Simulation summary

Within r2SCAN+rVV10, the etch step Cl2(g) → 2 Cl (each on 1 Ge) (Cl2 breaking its Cl-Cl bond) on bare Ge(111), with adatoms and rest atoms (2×2) (in-plane cell area of 1.66 nm²) (remark: its k-points omit Γ, so the gap may be too wide) is found to have a highest occupied level of the slab relative to the vacuum level before reaction of -4.79 eV and a pre-reaction lowest unoccupied energy level of the slab with respect to vacuum of -4.20 eV.

Within r2SCAN+rVV10, the reaction Y-O-H* + GaMe3 → Y-O-GaMe2* + CH4 (next cycle's ligand exchange; following O-H* + YCp3 → O-Y(C5H5)2* + CpH and then O-Y(C5H5)2* + H2O → O-Y(C5H5)(OH)* + CpH and then O-Y(C5H5)(OH)* + H2O → O-Y(OH)2* + CpH; the grafted Y is bonded to three O and one OH of the surface) on (101) surface of α-cristobalite SiO2 with 4.9 Q³ silanols per nm² (simulation cell of area 1.63 nm²) (remark: a surface group had already gained or lost an atom, unlike in the equation; the starting fragment isn't quite the equation's) is found to have an E_HOMO − E_vac of the slab after the reaction step with any gaseous product removed of -5.76 eV, a lowest unoccupied eigenvalue of the final-state slab (E_vac = 0, any gas-phase product removed) of -1.44 eV and an outward dipole moment change Δμ per cell after the reaction step, relative to the surface before it, excluding any gas-phase product of -0.05 e Å.

The etch step F2(g) → F (on a further Si) + F (on the site's own Si), with the surface's Ge-Si and Si-Ge parted (the first reaction of F2 near the Si-Si back bond of (*Ge)(*Si)SiF2; once the site has reacted with 1 F2) on F-terminated Si0.5Ge0.5(100)-(2×1) with one F per dimer atom (at a site with one Si that starts bonded to F at 1.59, F at 1.59, Si at 2.34 and Ge at 2.38 Å, 1.22 nm² cell) was studied in r2SCAN+rVV10 (remark: its k-points omit Γ, so the gap may be too wide; one random arrangement of the alloy), where its highest occupied level of the slab relative to the vacuum level before reaction equals -7.05 eV and its pre-reaction lowest unoccupied energy level of the slab with respect to vacuum equals -5.58 eV.

Within r2SCAN+rVV10, the etch step *ZrBr2 + HBr(g) → *ZrBr2-Br + H (on 1 O), where Br is shared with Zr (HBr splitting its H-Br bond; once the site has reacted with 2 HBr) on ZrO2(001) (monoclinic, clean surface) (in-plane cell area of 1.07 nm²) (remark: the surface is metastable, as it has a lower form) is found to have a highest occupied level of the slab relative to the vacuum level before reaction of -6.92 eV and a pre-reaction lowest unoccupied energy level of the slab with respect to vacuum of -3.71 eV.

The reaction SiH2Cl2(g) + NH2* → NH(SiH2Cl)* + HCl(g) (exchange with a surface group; the two bonds swap partners) at a surface Al atom on otherwise clean AlN(10-10) (a neighbouring N bears H, 1.23 nm² cell) was studied in r2SCAN+rVV10 (remark: its k-points omit Γ, so the gap may be too wide; the reference surface relaxed to a lower form; the surface rearranged as it relaxed), where its highest occupied level of the slab relative to the vacuum level before the reaction equals -5.12 eV, its lowest unoccupied energy level of the starting slab with respect to vacuum equals -2.04 eV, its E_HOMO − E_vac of the slab after the reaction step with any gaseous product removed equals -5.72 eV and its lowest unoccupied eigenvalue of the final-state slab (E_vac = 0, any gas-phase product removed) equals -2.46 eV.

Within r2SCAN+rVV10, the reaction Si-H* + AlMe3 → Si-AlMe2* + CH4 (ligand exchange on a hydrogen-ended surface) on H-saturated 4H-SiC(0001) surface, one H per top Si (simulation cell of area 0.98 nm²) (remark: on the hexagonally stacked one of this polytype's two terraces) is found to have an E_HOMO − E_vac of the slab after the reaction step with any gaseous product removed of -5.94 eV, a lowest unoccupied eigenvalue of the final-state slab (E_vac = 0, any gas-phase product removed) of -3.11 eV and an outward dipole moment change Δμ per cell after the reaction step, relative to the surface before it, excluding any gas-phase product of 0.10 e Å.

Within r2SCAN+rVV10, the reaction O-AlMe2* + H2O → O-AlMe(OH)* + CH4 (co-reactant's ligand exchange; following O-H* + AlMe3 → O-AlMe2* + CH4; the grafted Al is bonded to two O and one OH of the surface) on hydroxylated monoclinic HfO2(001), with 7.6 bridging OH per nm² (simulation cell of area 1.06 nm²) is found to have a highest occupied level of the slab relative to the vacuum level before the reaction of -6.19 eV, a lowest unoccupied energy level of the starting slab with respect to vacuum of -2.39 eV, an E_HOMO − E_vac of the slab after the reaction step with any gaseous product removed of -6.56 eV and a lowest unoccupied eigenvalue of the final-state slab (E_vac = 0, any gas-phase product removed) of -2.40 eV.

Within r2SCAN+rVV10, the reaction P(SiH3)3(g) + Cl* → P(SiH3)2* + SiH3Cl(g) (exchange with a surface group; the two bonds swap partners) at a surface Si atom on Cl-covered Si(001)-2×1 (2.36 nm² cell) (remark: its k-points omit Γ, so the gap may be too wide) is found to have a highest occupied level of the slab relative to the vacuum level before the reaction of -6.36 eV, a lowest unoccupied energy level of the starting slab with respect to vacuum of -4.53 eV, an E_HOMO − E_vac of the slab after the reaction step with any gaseous product removed of -6.19 eV and a lowest unoccupied eigenvalue of the final-state slab (E_vac = 0, any gas-phase product removed) of -4.37 eV.

The reaction H2(g) + Cl* → H* + HCl(g) (exchange with a surface group; the molecule's H atom bonds to the surface group's Cl atom, and the rest of the molecule stays on the surface) at a surface Ga atom on (110) surface of GaP, otherwise clean (H on an adjacent P atom, 1.25 nm² surface cell) was studied in r2SCAN+rVV10 (remark: its k-points omit Γ, so the gap may be too wide), where its highest occupied level of the slab relative to the vacuum level before the reaction equals -6.01 eV, its lowest unoccupied energy level of the starting slab with respect to vacuum equals -4.10 eV, its E_HOMO − E_vac of the slab after the reaction step with any gaseous product removed equals -5.72 eV and its lowest unoccupied eigenvalue of the final-state slab (E_vac = 0, any gas-phase product removed) equals -3.79 eV.

The etch step (*N)2(*NH)Si(NH2) + HF(g) + H2O(g) → (*N)(*NH)SiF(NH2) + *NH + H2O(g) (HF breaking the Si-N back bond (to *N), with H2O as the proton's relay) on amorphous Si3N4 with 4.3 NH2 and 4.3 NH per nm² (at the Si that starts bonded to N at 1.71, N at 1.71, N at 1.81 and N at 1.85 Å, whose 1.81 Å bond breaks, 1.16 nm² cell) was studied in r2SCAN+rVV10 (remark: its edge-sharing tetrahedra may be unusually reactive; one patch of a glass that a learned potential made; one site of one small amorphous model; the surface is metastable, as it has a lower form), where its vacuum-referenced energy of the slab's highest occupied state after reaction and desorption of any volatile product equals -4.67 eV, its lowest unoccupied orbital energy ε_LUMO of the slab relative to E_vac (post-step, any volatile product removed) equals -0.93 eV and its outward surface dipole change per cell from before to after the step, with any gas-phase product removed equals -0.03 e Å.

Within r2SCAN+rVV10, the etch step O2(g) → O (on 1 Mo and 1 S) + O (on 3 Mo) (O2 breaking its O-O bond) on MoS2 monolayer in which one upper S atom in 16 is vacant (in-plane cell area of 1.40 nm²) (remark: its k-points omit Γ, so the gap may be too wide) is found to have a highest occupied level of the slab relative to the vacuum level before reaction of -6.07 eV and a pre-reaction lowest unoccupied energy level of the slab with respect to vacuum of -4.85 eV.

The etch step (*NH)2(*O)Si(OH) + HF(g) + H2O(g) → (*NH)2SiF(OH) + *OH + H2O(g) (HF breaking the Si-O back bond, with H2O as the proton's relay) on amorphous Si2N2O with 1.7 NH2, 3.4 OH and 3.4 NH per nm² (at the Si that starts bonded to O at 1.62, O at 1.66, N at 1.70 and N at 1.73 Å, whose 1.66 Å bond breaks, 1.18 nm² cell) was studied in r2SCAN+rVV10 (remark: its edge-sharing tetrahedra may be unusually reactive; one patch of a glass that a learned potential made; one site of one small amorphous model; the surface is metastable, as it has a lower form), where its vacuum-referenced energy of the slab's highest occupied state after reaction and desorption of any volatile product equals -5.97 eV, its lowest unoccupied orbital energy ε_LUMO of the slab relative to E_vac (post-step, any volatile product removed) equals -1.54 eV and its outward surface dipole change per cell from before to after the step, with any gas-phase product removed equals -0.24 e Å.